With rev-vdW-DF2, we obtain for the decomposition of surface-bound CH3CH2I to surface-bound CH2CH2I and H on Ir(111) with 4.8 coadsorbed I atoms per nm² (slab cell with a surface area of 1.03 nm²) (remark: this method missed its lab check on clean surfaces' barriers; the layer rearranges into a higher form than its reference, and a lower one may exist) an activation energy from the adsorbed reactant of 0.95 eV, a reverse activation barrier from the separately adsorbed products of 0.92 eV, an energy of the activated complex relative to the reactant in the gas phase of 0.36 eV and a transition-state destabilisation relative to the clean surface, both energies referenced to the gas (positive = less stable) of 1.32 eV. Calculations on the reaction Rh(C2H4)2(acac)* → Rh(C2H4)(acac)* + C2H4* on Rh(111) precovered with 10.2 H per nm² (1.57 nm² cell, acac: acetylacetonate) with RPBE//rev-vdW-DF2 (remark: DFT didn't follow the whole path; the reactant is unbound in this method, so this means little) yield an activation energy from the adsorbed reactant of 0.34 eV. With RPBE//rev-vdW-DF2, we obtain for the bond-breaking step that turns adsorbed SiHI into adsorbed SiH plus iodine adatom on Co/Si-terminated CoSi2(110) an activation energy from the adsorbed reactant of 0.06 eV. Calculations on the surface reaction CH3CH2I* → CH3CHI* + H* over Ru(0001) at a Me-amd coverage of 3.1 per nm² (1.59 nm² cell, Me-amd: N,N'-dimethylacetamidinate) with r²SCAN+rVV10//rev-vdW-DF2 (remark: the same calculation in rev-vdW-DF2 missed its lab check on clean surfaces' barriers; the barrier may be too high, as the path starts above the reactants' lowest state; further bonds break past the saddle) yield an activation energy from the adsorbed reactant of 1.74 eV, a reverse activation barrier from the separately adsorbed products of 0.38 eV and an energy of the activated complex relative to the reactant in the gas phase of 0.88 eV.